Computed values

1. AsLaRu2Si (100) in I4mm, 8.4 Å slab: DFT-PBEsol workfunction 4.09 eV
2. AuInNiSn (010) in C2/m, 6.2 Å slab: DFT-PBEsol workfunction 4.47 eV
3. Au3TiZn2 (110) in P4/mmm, 4.3 Å slab: DFT-r2SCAN workfunction 4.34 eV
4. BW2 (101) in I4/mcm, 5.4 Å slab: DFT-PBEsol workfunction 4.37 eV
5. Au4HfSc (010) in C2/m, 8.8 Å slab: HSE12s workfunction 4.12 eV
6. CoGaSc2 (110) in Fm-3m, 9.0 Å slab: DFT-PBEsol (remark: not the ground state) workfunction 3.57 eV
7. TiV2C2 in R-3m, (11-20) surface, 10.3 Å film: DFT-r2SCAN workfunction 3.48 eV
8. CoNiSi4 (100) in Pmmn, 7.5 Å slab: DFT-PBEsol workfunction 5.06 eV
9. CaLaSi2, thin film exposing the (001) face, film thickness ~13 Å, plane indexed on the ordered lattice, Ga replacing the outermost Si atoms: DFT-r2SCAN workfunction 4.08 eV
10. TaBSe in R-3m, sheet, 1 layer: HSEsol (remark: doubtful) workfunction 4.85 eV
11. In2SeTe (11-20) in R-3m, 6.4 Å slab: DFT (LDA) workfunction 4.72 eV
12. Cu5PdZn6 (010) in Cmmm, 17.2 Å slab: DFT-PBEsol workfunction 4.56 eV
13. Sc2RhGa3 in P63/mmc, (10-10) surface, 4.5 Å film: r2SCAN+rVV10 workfunction 3.52 eV
14. BaPd2InAl in P4/nmm, (100) surface, 6.8 Å film: DFT-PBEsol workfunction 3.50 eV
15. Ag2AlAu5 (100) in Pbam, 11.2 Å slab: MGGAC workfunction 4.59 eV
16. CrRu3 in Imm2, (100) surface, 5.3 Å film: r2SCAN+rVV10 (remark: doubtful: a missing or small moment may come from starting with too little spin, or none) workfunction 4.60 eV
17. PtS2, Fe-for-Pt substitution (Fe_Pt) in a sheet, x_Fe = 8.33%: DFT-r2SCAN workfunction 5.91 eV
18. Ca4S3 (10-11) in R-3m, 3.4 Å slab: DFT-r2SCAN workfunction 2.91 eV
19. Ca2GaIr2 (100) in Immm, 8.0 Å slab: DFT-r2SCAN workfunction 3.22 eV
20. BPTa2 (11-20) in P63/mmc, 5.0 Å slab: DFT-r2SCAN workfunction 4.37 eV
21. MnNbRuTi, thin film exposing the (110) face, about 9 Å thick, with nickel in place of the outermost manganese: DFT-HSE06 workfunction 4.54 eV
22. Ag4Cu, thin film exposing the (001) face, t_film ≈ 9 Å, surface ∥ parent {111}_cubic, outermost Ag → Zn: DFT-HSE06 workfunction 4.41 eV
23. Mg3Pd, thin film exposing the (11-20) face, about 12 Å thick, with cadmium in place of the outermost magnesium: DFT-r2SCAN workfunction 4.16 eV
24. BaCuGe3 in I4mm, (100) surface, 4.5 Å film: DFT-PBEsol workfunction 3.68 eV